Computed values

PBE predicts that LiGaSn2As4 (I-4) (at 3 GPa) has an electron effective mass of 0.05 mₑ.
r2SCAN+SOC gives SnSi2Ge3 (Imm2) an electron effective mass of 0.26 mₑ.
PBE predicts that MgCaO2 (R-3m) (+2% biaxial strain in the (11-20) plane, other dimensions held) has an electron effective mass of 0.35 mₑ.
PBE+D3(BJ) gives In3GaSe3S (P3m1) ((0001)-plane biaxial strain: -1.5%) an electron effective mass of 0.11 mₑ.
PBEsol predicts that Sc5InAlN7 (Cm) ((001)-plane biaxial strain: -0.8%) has an electron effective mass of 0.41 mₑ.
r2SCAN+D3(BJ) gives GaAlP2 (Cm) (remark: doubtful) an electron effective mass of 0.33 mₑ.
PBEsol gives NaLiSe2 (P3m1) (remark: doubtful: the gap is so narrow that the bands may be inverted) an electron effective mass of 0.20 mₑ.
PBE predicts that ScGaAlN3 (Cmmm) has an electron effective mass of 0.24 mₑ.
LDA predicts that AgHgSbS3 (Cc) has an electron effective mass of 0.59 mₑ.
r2SCAN predicts that InAlSb2 (P3m1) has an electron effective mass of 0.09 mₑ.
r2SCAN gives YSc3In3N7 (R3m) an electron effective mass of 0.49 mₑ.
LDA gives Cs2RbYF6 (Fm-3m) an electron effective mass of 0.45 mₑ.